Computed values

Task: estimate the r2SCAN+rVV10 result for polar orthorhombic HfO2 (space group 29) with cation-site Sr at 3.12% and compensating O vacancies on 1.56% of the O sublattice (coherently strained (111) film, -3% biaxial, disorder represented by one Hf31SrO63 quasirandom cell, single ferroelectric domain, 1-axis long, 3-axis parallel to the fluorite-referenced polarization) (remark: not checked against measurements).
Answer: elastic constant C11 450 GPa, elastic constant C22 403 GPa, elastic constant C33 378 GPa, elastic constant C23 133 GPa, elastic constant C13 144 GPa and elastic constant C12 187 GPa

Task: estimate the DFT-LDA result for polar orthorhombic HfO2 (space group 29) with cation-site In at 12.5% and compensating O vacancies on 3.12% of the O sublattice (fully relaxed, one Hf28In4O62 special quasirandom structure (SQS), single-domain, x_1 along the long axis and x_3 along P, with P referenced to fluorite) (remark: not checked against measurements).
Answer: elastic constant C11 373 GPa, elastic constant C22 387 GPa, elastic constant C33 378 GPa, elastic constant C23 139 GPa, elastic constant C13 123 GPa and elastic constant C12 159 GPa

Q: What does r2SCAN+rVV10 give for Ce-doped polar orthorhombic HfO2 (Pca2₁) with Ce on 12.5% of cation sites (coherently strained (111) film, +2% biaxial, disorder represented by one Hf28Ce4O64 quasirandom cell, single ferroelectric domain, 1-axis long, 3-axis parallel to the fluorite-referenced polarization) (remark: not checked against measurements)?
A: The elastic constant C11 is 294 GPa, the elastic constant C22 is 377 GPa, the elastic constant C33 is 371 GPa, the elastic constant C23 is 122 GPa, the elastic constant C13 is 84 GPa and the elastic constant C12 is 112 GPa.

Q: What does r2SCAN meta-GGA give for Pca2₁ ZrO2 with 12.5% Nb on cation sites and 6.25% N on anion sites (fully relaxed, one Zr28Nb4O60N4 special quasirandom structure (SQS), single-domain, x_1 along the long axis and x_3 along P, with P referenced to fluorite) (remark: not checked against measurements)?
A: The elastic constant C11 is 342 GPa, the elastic constant C22 is 387 GPa, the elastic constant C33 is 388 GPa, the elastic constant C23 is 128 GPa, the elastic constant C13 is 97 GPa and the elastic constant C12 is 124 GPa.